Calculated properties

HSE gives BaMgAg2In2 in P-3m1 a computed bandgap energy of 0.00 eV.
r²SCAN predicts that Cu3SbSe4 in I-42m has a density of states within about 0.2 eV of the Fermi energy of 0.259 states/eV per atom.
HSE predicts that TiNbCu6 in P4/mmm (remark: without LO-TO splitting) has a highest-frequency Γ mode without LO–TO splitting of 257 cm⁻¹.
GGA-PBEsol gives AuSbO4 in C2/c a static k value of 8.1.
GGA-PBEsol gives ordered AgIn0.5Al0.5SSe in P1 a V/N of 23.8 Å³/atom.
GGA-PBEsol gives ZrCo2P2 in P-3m1 (at 4.5 GPa) a computed bandgap energy of 0.00 eV.
PET-OMat-S (machine-learned potential) gives Zr2GaBi3 in P-4m2 a min. optical phonon freq. at Γ (imag. as negative) of 59.50 cm⁻¹.
GGA-PBEsol gives ordered Sn0.25Si0.25Ge0.5 in P3m1 (uniaxial [1-100] strain of +4.5%) a V/N of 25.4 Å³/atom.
r2SCAN-L gives Ge5C in P-6m2 a density of states within about 0.4 eV of the Fermi energy of 0.124 states/eV per atom.
HSE predicts that half-Heusler TiPtGe in F-43m (-3% biaxial strain in the (110) plane) has a computed direct band gap of 2.407 eV.
GGA-PBEsol gives ordered CaPd2Si0.5Ge0.5P in Amm2 a Debye temperature from elastic constants of 333.4 K.
LDA predicts that Be4Se3O in P-43m has a directional harmonic mean hole mass ⟨1/mh*⟩⁻¹ of 0.457 m_e and an alloy formation enthalpy from the F-43m parent compounds BeSe and BeO of 253.3 meV atom⁻¹.